DFT results

Within r2SCAN meta-GGA, Cd_Na in NaAgIn2Te4 (I-4) (site fraction 1/4) is found to have a unit-cell parameter a of 6.703 angstrom, a unit cell dimension c of 12.91 angstrom, a mean dopant–neighbour distance over the 4 closest atoms of 2.891 angstrom and a volume change per atom of 0.188 %.
O_Cl (next to 1 Au) in Cs2CuAuCl6 (I4/mmm) (site fraction 1/18) was studied in r2SCAN+D3(BJ), where its substitution energy equals 1.40 eV.
Within DFT (PBEsol), Zr_Yb in YbPdPb (P-62m) (site fraction 1/9) (remark: doubtful: the average over energy may be far from the value at the Fermi level itself, and can even change the other way) is found to have a density of states N(E) averaged over approximately EF ± 0.4 eV of 4.096 states/eV per atom.
Within HSE06 hybrid DFT, a neutral Si vacancy in MgRh2Si (Cmcm) (24-atom cell) is found to have a density of states N(E) averaged over approximately EF ± 0.4 eV of 0.393 states/eV per atom.
A neutral Fe-on-Ga antisite in Fe6IrGa (R-3m) (32-atom cell) was studied in r2SCAN+rVV10, where its density of states N(E) averaged over approximately EF ± 0.4 eV equals 0.442 states/eV per atom, its degree of spin polarisation around EF equals -16.37 %, its cell spin magnetic moment equals 70.92 μ_B and its maximum local spin moment equals 3.032 μ_B.
Within DFT (PBEsol), a neutral Ge vacancy (site 2 of 3) in La2Pt3AgGe4 (P-4m2) (30-atom cell) is found to have a density of states N(E) averaged over approximately EF ± 0.4 eV of 0.496 states/eV per atom.
Cu_Co× in CoNi3Cu4 (P-4m2) (periodic cell with 32 atoms) was studied in r2SCAN meta-GGA, where its density of states N(E) averaged over approximately EF ± 0.4 eV equals 0.804 states/eV per atom, its degree of spin polarisation around EF equals -54.56 %, its cell spin magnetic moment equals 10.93 μ_B and its maximum local spin moment equals 1.997 μ_B.
a (110)-oriented La2RuPd surface (Fm-3m) (film thickness 7.5 Å) was studied in mBEEF, where its computed Eg equals 0.00 eV.